Computed values

The reaction C2H5O* + H2 → C2H6O + H* at a full inhibitor layer of iodoethane (bound by EtI + H* → C2H5* + HI; 4.5 per nm²) on a-Al$_2$O$_3$ slab with 7.2 surface OH per nm² (1.11 nm² supercell, gas pressure 10 Pa) was studied in transition-state theory on optB88-vdW//r2SCAN+rVV10 (remark: r2SCAN+rVV10 missed its lab check on layers' densities and losses; a lower path may exist; one patch of a glass that a learned potential made; the slab has a lower form), where its log10 of the net rate per site in s⁻¹, ignoring competing reactions (150 °C) equals -19.1, its log10 of the net rate per site in s⁻¹, ignoring competing reactions (250 °C) equals -14.4, its log10 of the net rate per site in s⁻¹, ignoring competing reactions (350 °C) equals -11.6 and its log10 of the net rate per site in s⁻¹, ignoring competing reactions (450 °C) equals -9.7.

Within r2SCAN, an O atom (bonded to 3 Ga; 3.79 Å from the defect) (the highest in coupling of 3 such) at interstitial H (charge -1; as a hydroxyl; nearest metals Ga at 2.4 Å, In at 2.4 Å, Ga at 2.6 Å, Ga at 2.7 Å and Ga at 3.3 Å) in amorphous mixed oxide of indium, gallium and zinc in the atomic proportions 1:4:1 (remark: such values missed their lab check; a learned potential made the glass; metals trap two of the electrons, and in HSE06 such forms are almost never as stable as charge +1; includes a lasting rearrangement of the glass) is found to have a quadrupole coupling C_Q of ¹⁷O of 5.36 MHz and a field-gradient asymmetry η of 0.30.

The extrinsic stacking fault (ESF) on (111) in InP in F$\bar{4}$3m, #216 (spacing between periodic images d = 55 Å) was studied in TASK on r2SCAN geometries (remark: not checked against measurements; a shift away from the gap comes only from the repetition), where its calculated band gap narrowing equals -0.006 eV, its valence band edge relative to the perfect crystal's equals 0.007 eV and its conduction band edge relative to the perfect crystal's equals 0.013 eV.

an O vacancy with added F near the interface of amorphous SiO2 on amorphous InGaZnO4 (0.7 Å into the amorphous InGaZnO4 from interface 2) was studied in HISS (remark: one site in one model; shallow levels aren't counted), where its stable charge across the gap of amorphous InGaZnO4 equals 1 e.

the gas-phase dissociative electron attachment e⁻ + BBrI → BBr + I⁻ was studied in B2GP-PLYP-D3(BJ)//ωB97X-D3(BJ) (remark: not checked against measurements), where its thermochemical threshold energy at 0 K equals -0.84 eV.

Within PBEsol, the band of the Si-O stretch of OH bonded to Si (mixed with the bend of CH bonded to two C and Hf; motion of the slab's own bonds; the lower in wavenumber of 2 such; 2 modes per cell) at the reacting site after the step O-H* + HfCp(NMe2)3 → O-Hf(C5H5)(NMe2)2* + HNMe2 on α-cristobalite SiO2(101) with 4.9 single silanols per nm² (1.6 nm² cell) (remark: the product may have lower forms) is found to have a mean length of the stretching bonds of 1.639 Å.

Within r2SCAN with semicore states, an O atom (bonded to 2 In, 1 Ga and 1 Zn at 1.93 to 2.25 Å) in amorphous InGaZnO4 (defect-free, quenched sample 4) (remark: such values missed their lab check; a learned potential made the glass) is found to have a quadrupole coupling C_Q of ¹⁷O of 2.31 MHz.

the elementary step CHCCHC_ad → 2 CHC_ad on Ru(0001) with an O precoverage of 3.9 × 10¹⁴ atoms/cm² (in-plane cell area 1.02 nm²) was studied in harmonic transition-state theory on r2SCAN+rVV10//rev-vdW-DF2 (remark: the same calculation in rev-vdW-DF2 missed its lab check on clean surfaces' barriers; the layer rearranges into a higher form than its reference, and a lower one may exist), where its log10 of the forward rate constant in s⁻¹ (200 °C) equals -2.4, its log10 of the forward rate constant in s⁻¹ (300 °C) equals 0.4, its log10 of the forward rate constant in s⁻¹ (400 °C) equals 2.4 and its log10 of the backward rate constant in s⁻¹ (300 °C, per site at unit coverages) equals 2.9.

Within ωB97M-V//ωB97X-D3(BJ), gaseous RhMe2 (name: dimethylrhodium) is found to have a change in the anion's energy on relaxing from the neutral's geometry of -0.03 eV.

Within PBEsol on HSE06 geometries, Ti$_{i}$ in 4H-CSi in P6$_3$mc, #186 (4H polytype, charge 0, spin 1, about Cs symmetry, nucleus: Si with 4 C at 1.79 to 1.99 Å and 1 Ti at 2.22 Å, 2.22 Å from the atom with the most spin, mean of 2 alike) (remark: the ground state is unsure) is found to have a net spin on the atom (in its Voronoi cell) of 0.058 electrons.

Within ωB97X-D3(BJ), gaseous MoH(CO)5 (name: pentacarbonylhydridomolybdenum) is found to have a Hirshfeld charge on the Mo atom of 0.24 e, a Hirshfeld charge on the H atom of -0.10 e, a least positive Hirshfeld charge on one carbonyl ligand of -0.04 e, a most positive Hirshfeld charge on one carbonyl ligand of -0.02 e, a Hirshfeld spin population on the Mo atom of 0.58 and a Hirshfeld spin population on the H atom of 0.06.

Within r2SCAN + Boltzmann transport, fcc Al(111) roughened by 0.5 monolayer of its own atoms on random lattice sites (mean of 2 samples, 111 Å² surface cell) (remark: this method missed its lab check) is found to have a diffuseness 1 - p of electron scattering (share of drift momentum lost, 0 if specular) of 0.928 and an added resistivity times thickness per surface of a thick film of 8.79 μΩ cm nm.

Y-doped polar orthorhombic Hf$_{0.5}$Zr$_{0.5}$O$_2$ (Pca2₁) with Y on 6.25% of cation sites and charge-compensating vacancies on 1.56% of O sites ((001) film, biaxial strain ε = -3%, one quasi-random cation arrangement in a Hf$_{15}$Zr$_{15}$Y$_2$O$_{63}$ cell) was studied in r2SCAN+rVV10, where its volume per cation site equals 32.53 Å³, its mean polar displacement of the anions from their fluorite sites equals 0.290 Å and its mean in-plane stress (positive if tensile) equals -15.0 GPa.

Within PW6B95-D3(BJ)//ωB97X-D3(BJ), the gas-phase reaction MoF6 + Si(NH2)4 → Mo(NH2)F5 + SiF(NH2)3 (second reactant: a molecular model of an amino group; surface modeled: silicon nitride) (remark: not checked against measurements) is found to have an activation enthalpy at 298 K (from separated reactants, singlet path) of 8.7 kJ/mol.

Within PBE0-D3(BJ)//ωB97X-D3(BJ), WHCl⁻ formation by electron attachment to gas-phase WHCl$_2$ with loss of a neutral chlorine atom (remark: not checked against measurements) is found to have a thermochemical threshold energy at 0 K of 3.06 eV.

Within PBEsol ΔSCF on r2SCAN geometries, C$_{N}$ in beta-N$_4$Si$_3$ (charge -1, on the N site with 3 Si at 1.73 to 1.74 Å, atom: C with 3 Si at 1.73 to 1.74 Å, part of the defect) (remark: such values missed their lab check) is found to have a core-level C 1s binding-energy shift (relative to C on Si's site at charge 0) of -8.54 eV.